At the RPBE + harmonic transition-state theory on rescaled rev-vdW-DF2 geometries and vibrations level, outward migration of boron at the Mo(321) stepped surface (areal density 1.8 B atoms/nm², from the strongest binding site no more than 2.15 Å below the surface to the strongest one on it) (remark: not checked against measurements) shows a log10 k (k in s⁻¹) at 200 °C of 2.3, a log10 k (k in s⁻¹) at 300 °C of 4.2 and a log10 k (k in s⁻¹) at 400 °C of 5.6.